DFT results

RPBE//rev-vdW-DF2 gives the CH₂CH* → CH₂* + CH* step on the ScSi(010) slab with Sc and Si in its terminating layer (bulk axis order c < a < b) an activation barrier from the adsorbed reactant of 1.96 eV.
DD-PBE0 on HSE06 geometries predicts that the oxygen interstitial adjacent to selenium on a lattice site (Oᵢ–Se_{Si}) in Si (charge +1, spin 1/2, about Cs symmetry, nucleus: Si with 1 O at 1.60 Å, 2 Si at 2.32 Å and 1 Se at 2.44 Å, 4.09 Å from the atom with the most spin) (remark: probably depends on the cell's size; the isotropic part lacks core polarization) has an isotropic ²⁹Si hyperfine coupling a of -13.4 MHz and an axial ²⁹Si hyperfine coupling b (A∥ = a + 2b) of -5.80 MHz.
HSE06 on r2SCAN geometries gives a Ga atom (bonded to 4 O; 2.88 Å from the defect) at interstitial H (charge +1; as a hydroxyl; nearest metals Ga at 2.4 Å, Ga at 2.6 Å, Ga at 2.9 Å, Ga at 2.9 Å and In at 3.1 Å) in non-crystalline In-Ga oxide of metal composition In:Ga = 1:5 (remark: such values missed their lab check; a learned potential made the glass; includes a lasting rearrangement of the glass) a quadrupole coupling C_Q of ⁷¹Ga of 22.5 MHz.
r2SCAN+rVV10 gives the etch reaction 1/2 Cr2O3(s) + 3 HCOOH(g) → Cr(HCOO)3(g) + 1.5 H2O(g) of solid Cr₂O₃ (R-3c) (remark: the last uptake includes an O atom's return to its site) an overall reaction energy per atom removed of 0.76 eV.
PBE0-D4//rev-vdW-DF2 gives solid Tm(C17H29)2(BH4) (C17H29 has SMILES CC(C)(C)c1cc(C(C)(C)C)[c-](C(C)(C)C)c1) (molecular solid, C2/c, 2 f.u. per primitive cell) (remark: the same calculation in rev-vdW-DF2 missed its lab check on differences between like compounds) a static sublimation energy (no vibrations) of 127.7 kJ/mol, a sublimation enthalpy at 298 K (estimated as the static energy minus 2RT) of 122.7 kJ/mol and a D4 dispersion part of the static sublimation energy of 160.3 kJ/mol.
RPBE//r2SCAN+rVV10 predicts that the etch step (*N)2SiF2 + HF(g) → (*N)SiF3 + *NH (HF breaking the Si-N back bond; once the site has reacted with 1 HF; the site also has a dative bond to *NH2) on β-Si3N4(0001) with 6.0 OH and 6.0 NH per nm² (1.50 nm² cell) (remark: not checked against measurements; other bonds change too; the surface is metastable, as it has a lower form) has a reaction energy (from the separated reactants to the product, at the best site found) of -1.78 eV.
r2SCAN with a full core hole predicts that an O atom (neighbours Zn at 1.91 Å (which has 4 O), In at 2.00 Å (4 O), In at 2.02 Å (5 O)) in non-crystalline In–Ga–Zn oxide with [In]:[Ga]:[Zn] = 5:1:3 (defect-free, melt-quenched sample 5, broadened by 1 eV, energy scale aligned to the experimental peak of ZnO) (remark: not checked against measurements; a learned potential made the glass) has a peak cross-section of the O K-edge absorption (1st of 3 peaks) of 0.65 Mb, a peak cross-section of the O K-edge absorption (2nd of 3 peaks) of 1.03 Mb and a peak cross-section of the O K-edge absorption (3rd of 3 peaks) of 0.42 Mb.
HISS gives O_i near the a-HfO₂/a-In₂O₃ interface (d = 0.3 Å from interface 2 into a-HfO₂, first shell: 1 Hf / 2 O (charge +2), 3 Hf (charge -2)) (remark: one site in one model; not converged with the cell's size; its depth differs with its charge; the same calculation in HSE06 missed its lab check) an effective correlation energy U (charge 0) of 2.02 eV.
r2SCAN on HSE06 geometries gives silver incorporated on the zirconium sublattice (Ag_{Zr}) in monoclinic ZrO₂ (P2₁/c, monoclinic) (charge 0, spin 1/2, about C1 symmetry, nucleus: Zr with 7 O at 2.06 to 2.25 Å, 4.76 Å from the atom with the most spin) (remark: a lower, rearranged state exists; the isotropic part lacks core polarization; in a test radical the isotropic part was over 25% off the all-electron value) an axial ⁹¹Zr hyperfine coupling b (A∥ = a + 2b) of -0.69 MHz.
r2SCAN+rVV10 gives a Ga atom (bonded to 3 C, and to F of the surface) of intact adsorbed GaMe3 on (0001) surface of AlN with three fluorine atoms for every four outermost aluminum atoms (adsorbed at a surface density of 1.00 × 10¹⁴ per cm²) (remark: the slab has an unscreened polarization field; at best metastable, as a reacted form is lower; a bond of the surface opens) a shortest bond length Ga-C of 1.92 Å, a longest bond length Ga-C of 2.10 Å, a bond length Ga-F (to the surface) of 1.97 Å and a height above the adsorbate-free surface's top heavy atom of 1.0 Å.
ωB97X-D3(BJ) predicts that the gas-phase ligand exchange BBr3 + TiCl4 → BBr2Cl + TiBrCl3 has a reaction entropy at 298 K and 1 bar of 19.2 J/(mol K) and a zero-point contribution to the reaction enthalpy of 0.5 kJ/mol.
r²SCAN gives O interstitial at the As-core 90° Shockley partial dislocation in BAs (F-43m, cubic) (Burgers vector 1/6⟨112⟩, line along ⟨110⟩, glide plane (111), core structure: glide set, with the double-period reconstruction, one defect per 13.5 Å of line) (remark: this method missed its lab check in Si; the clean core has a lower form, which was corrected for; the core shifts or is rebuilt, so it depends on the defects' spacing) a binding energy to the dislocation (positive if they attract, charge 0) of 2.16 eV.
transition-state theory on rev-vdW-DF2//r2SCAN+rVV10 predicts that the etch step Cl2(g) → Cl (on 1 Al) + Cl (on 1 O), with the surface's O-Al formed (Cl2 breaking its Cl-Cl bond) on bare alpha-Al₂O₃(0001) (periodic surface cell, 1.37 nm² in area) (remark: not checked against measurements) has a log10 of the rate of crossing the barrier in s⁻¹ (from the gas at 1 Torr, per free site, 250 °C) of 4.0, a log10 of the rate of crossing the barrier in s⁻¹ (from the gas at 1 Torr, per free site, 600 °C) of 3.4, a log10 of the rate constant of crossing the barrier in s⁻¹ (from the adsorbed state, 25 °C) of 5.6, a log10 of the rate constant of crossing the barrier in s⁻¹ (from the adsorbed state, 250 °C) of 8.5 and a log10 of the rate constant of crossing the barrier in s⁻¹ (from the adsorbed state, 600 °C) of 10.1.
r2SCAN+rVV10 predicts that the reaction Si-Si + HBr → Si-Br + H-Si of one molecule with one Si-Si bond in hydrogenated amorphous silicon (a-Si:H) containing 10% hydrogen (H₁₂Si₁₀₈ supercell) (one Si–Si bond (2.33 Å) chosen for a low-lying TS, with 4 Si around the attacked atom and 4 Si around the leaving atom, whose other bonds lie at 89°, 111° and 134° to it) (remark: barely checked against measurements; a learned potential made the glass; other bonds change too; some cells of the glass have a lower form; probably about 0.2 eV too low, to judge by coupled cluster on molecules; the attacked bond doesn't fully break) has a transition-state energy (relative to the free gas and the empty glass) of -0.13 eV.
PBEsol at r2SCAN's lattice gives a native oxygen interstitial adjacent to a native oxygen interstitial (Oᵢ–Oᵢ) in bixbyite In₂O₃ (Ia-3, cubic) (charge state -2, C1 symmetry) a bond length O-O (the shortest at the defect, 80-site cell, one k-point) of 1.488 Å and a mean distance from O to 4 In neighbours (for the defect's O nearest to In, 80-site cell, one k-point) of 2.146 Å.
transition-state theory on r2SCAN+rVV10 with PBEsol's prefactor predicts that one adsorbed platinum atom at a step with a triangular microfacet (B type) on the (0001) surface of zirconium (remark: this method missed its lab check on barriers; the slab's magnetism may be an artefact) has a rate per path of hopping along the step's foot (25 °C) of 1.8e+09 s⁻¹, a rate per path of hopping along the step's foot (100 °C) of 6.8e+09 s⁻¹ and a rate per path of hopping along the step's foot (250 °C) of 3.1e+10 s⁻¹.
BEEF-vdW on rev-vdW-DF2 geometries predicts that an ordered monolayer of the phosphonic acid C6H7O3P (R-PO(OH)2 → RPO3H* + ½ H2, R = phenyl) on clean Nb(110) (Γ = 5.21 molecules nm⁻², 2/cell) (remark: this kind of calculation missed its lab check; such changes were mostly too negative; a packing that reacted further is lower, so the layer may not last) has a change in work function on coating of -2.54 eV.
transition-state theory on PBE0-D3(BJ) on r2SCAN+rVV10 geometries gives one Ar atom in amorphous Si₅₂N₅₆H₁₆ (a model of Si-rich SiN:H at 13 at.% H concentration) (remark: not checked against measurements; the glass is a bond-switching model; uncertain by an order of magnitude or more; a real film may be far more permeable) a log10 of the permeability in mol/(m s Pa) (dilute gas, 25 °C, median over 5 cells) of -102.2, a log10 of the permeability in mol/(m s Pa) (dilute gas, 200 °C, median over 5 cells) of -69.7 and a log10 of the permeability in mol/(m s Pa) (dilute gas, 400 °C, median over 5 cells) of -53.2.
r2SCAN+rVV10//rev-vdW-DF2 predicts that the sublimation 1/2 Al2(CH2SiMe3)4(OSiMe3)2(s) → AlC11H31OSi3(g) (CH2SiMe3 has SMILES C[Si](C)(C)[CH2-]) (hypothetical molecular crystal, P-1, primitive cell containing 2 f.u., structure prototype: the In analog) (remark: the same calculation in rev-vdW-DF2 missed its lab check on differences between like compounds) has a static sublimation energy (no vibrations) of 188.8 kJ/mol and a sublimation enthalpy at 298 K (estimated as the static energy minus 2RT) of 183.8 kJ/mol.
HSE predicts that silicon incorporated on the germanium sublattice adjacent to arsenic incorporated on the germanium sublattice (Si_{Ge}–As_{Ge}) in argutite (GeO₂) (charge 0, spin 1/2, about C2v symmetry, nucleus: O with 1 Si at 1.78 Å, 1 Ge at 1.93 Å and 1 As at 1.95 Å, 1.95 Å from the atom with the most spin, mean of 2 alike) (remark: this charge is never the stable one) has a net p spin on the atom (in its PAW sphere) of 0.083 electrons.
harmonic transition-state theory on RPBE//rev-vdW-DF2 gives H loss from SiH₂Cl₂* to give SiHCl₂* and H* on the Si-terminated (110) facet of Mo₃Si already carrying 8.9 Cl adatoms per nm² (slab area 1.35 × 10⁻¹⁴ cm² per cell) (remark: it may split as it lands; the barrier may be too low, as DFT didn't follow the whole path; the reactant is unbound in this method, so this means little) a log10 of the forward rate constant in s⁻¹ (200 °C) of -21.3, a log10 of the forward rate constant in s⁻¹ (300 °C) of -15.7 and a log10 of the forward rate constant in s⁻¹ (400 °C) of -11.8.
TASK predicts that V_As near the Al₂O₃/In₀.₅Ga₀.₅As(110) interface (IF 1, upper (110) In₀.₅Ga₀.₅As face against Al₂O₃, depth 7.1 Å in In₀.₅Ga₀.₅As, NN: 2 Ga, 2 In) (remark: one site in one model; includes a wider rearrangement of the stack; the same calculation in HSE06 missed its lab check) has an effective correlation energy U (charge -1) of 0.92 eV and an effective correlation energy U (charge -2) of -0.17 eV.
harmonic transition-state theory on optB88-vdW//rev-vdW-DF2 predicts that the reaction Cu(cyclo[CCHCHCHCH])(P(CH3)3)* → Cu(P(CH3)3)* + cyclo[CCHCHCHCH]* on Al/Cu-terminated θ-CuAl2(101) (remark: the same calculation in rev-vdW-DF2 missed its lab check on barriers) has a log10 of the forward rate constant in s⁻¹ (200 °C) of 10.9, a log10 of the forward rate constant in s⁻¹ (300 °C) of 11.1, a log10 of the forward rate constant in s⁻¹ (400 °C) of 11.2 and a log10 of the backward rate constant in s⁻¹ (300 °C, per site at unit coverages) of 7.4.
rev-vdW-DF2//r2SCAN+rVV10 predicts that the reaction Ga(C2H5)3(g) + NH2* → NH(Ga(C2H5)2)* + C2H6(g) (exchange with a surface group; the two bonds swap partners) at a surface In atom on otherwise H-terminated InN(0001) (θ_H = 0.75 ML, neighbouring In site occupied by H, cell area 1.30 nm²) (remark: not checked against measurements; the surface rearranged as it relaxed) has a reaction energy (from the separated reactants to the separated products) of -0.86 eV, a reaction energy (from the separated reactants to the adsorbed products, before desorption) of -1.24 eV and a desorption energy of the gaseous product of 0.38 eV.
r2SCAN ΔSCF on r2SCAN+rVV10 geometries gives a surface O atom (bonded to 2 La, and to Si of the adsorbate; 0.1 Å above the adsorbate-free surface's top heavy atom) beside reacted SiCl4 (split into Cl3Si (on O) and Cl (on La)) on hydroxylated hexagonal La₂O₃(0001) (10.0 OH/nm²) (adsorbed at a surface density of 0.83 × 10¹⁴ per cm²) (remark: its lab check passed, but had no case like this; one of several forms of this termination; the surface is metastable, as it has a lower form; the substrate's O line converged slowly; other products may be lower; a little less sure, as it converged slowly) a core-level O 1s binding-energy shift (relative to the substrate's own line) of 2.18 eV and a final-state (screening) part of the O 1s shift (relative to the substrate's own line) of 1.06 eV.
rev-vdW-DF2 predicts that solid Rh(C12H21Si)(C5H11Si)2 (C12H21Si has SMILES Cc1c(C)c([Si](C)(C)C)[c-](C)c1C, C5H11Si has SMILES [CH-]=C[Si](C)(C)C) (molecules packed in space group P212121, Z(primitive) = 4) (remark: this method missed its lab check on differences between like compounds; this functional's sublimation energies depend on the pseudopotentials) has a static sublimation energy (no vibrations) of 134.0 kJ/mol, a sublimation enthalpy at 298 K (estimated as the static energy minus 2RT) of 129.0 kJ/mol, an energy to separate the crystal into unrelaxed molecules of 151.8 kJ/mol and an energy change of a free molecule on relaxing from its shape in the crystal of -17.8 kJ/mol.
r²SCAN predicts that nitrogen incorporated on the oxygen sublattice adjacent to lithium incorporated on the gallium sublattice (N_{O}–Li_{Ga}) in monoclinic Ga₂O₃ (charge +1, at a 3-fold site of O and a 4-fold site of Ga, C1 symmetry, local vibrational mode: the only one, mainly a stretch of O-N) has a share of the mode's kinetic energy (on the defect's N) of 0.56 and a share of the mode's kinetic energy (on an O 1.28 Å from the defect's N) of 0.44.
r²SCAN predicts that the nitrogen vacancy with an added hydrogen atom near the interface of Al₂O₃ deposited on GaN(0001) (depth 1.5 Å in the GaN, Ga-polar (0001) face against Al₂O₃, interface 1) (remark: one site in one model; one charge is only metastable; includes a wider rearrangement of the stack; its depth differs with its charge; the same calculation in HSE06 missed its lab check) has a transition level above valence band of GaN (0/-1) of 2.86 eV, a transition level above valence band of GaN (0/-2) of 2.85 eV and a transition level above valence band of GaN (-1/-2) of 2.83 eV.
r2SCAN ΔSCF on r2SCAN+rVV10 geometries predicts that a C atom (bonded to 3 H and C; one of 2 alike) of intact adsorbed SiH3(NEt2) on Ir(111)-(2×2) with 0.25 ML of O in fcc sites (adsorbed at a surface density of 0.98 × 10¹⁴ per cm²) (remark: not checked against measurements; at best metastable, as a reacted form is lower) has a core-level C 1s binding-energy shift (relative to C bonded to 3 H and C in gaseous SiH3(NEt2), after adding the adsorbate-free surface's work function) of -0.65 eV, an initial-state part of the C 1s shift (relative to C bonded to 3 H and C in gaseous SiH3(NEt2), after adding the adsorbate-free surface's work function) of 1.18 eV and a final-state (screening) part of the C 1s shift (relative to C bonded to 3 H and C in gaseous SiH3(NEt2), after adding the adsorbate-free surface's work function) of -1.83 eV.
PBEsol on HSE06 geometries gives the cobalt interstitial (Coᵢ) in Ge (at the measured lattice, charge +1, spin 1, about Td symmetry, nucleus: Co with 10 Ge at 2.52 to 2.85 Å, part of the defect and with the most spin) a net spin on the atom (in its Voronoi cell) of 1.490 electrons.
HSE gives platinum incorporated on the aluminum sublattice (Pt_{Al}) in α-AlF₃ (remark: this charge state isn't settled) a distance from the Pt atom to its nearest neighbour, F (charge +2) of 1.87 Å, a displacement of the Pt atom from the lattice site (charge +2) of 0.00 Å, a distance from the Pt atom to its nearest neighbour, F (charge +1) of 1.91 Å, a displacement of the Pt atom from the lattice site (charge +1) of 0.00 Å, a distance from the Pt atom to its nearest neighbour, F (charge 0) of 1.96 Å and a displacement of the Pt atom from the lattice site (charge 0) of 0.00 Å.
r2SCAN-D4//ωB97X-D3(BJ) gives the gas-phase reaction HfCp2Cl2 + cyclo[OSiH2OSiH2OSiH2] → Hf(OSiH2OSiH2OSiH2(cyclo[CHCHCHCHCH]))CpCl2 (second reactant: a molecular model of a siloxane ring of three Si; surface modeled: silica) (remark: not checked against measurements; another of the model's groups binds in the highest saddle, which may lie too low) an activation enthalpy at 298 K (from separated reactants, singlet path) of 140.4 kJ/mol.